First-principles data

According to HSE06@PBE, InGa4Al3N8 (space group Cm) (+3% [001] uniaxial strain) has a calculated band gap E_g of 2.72 eV.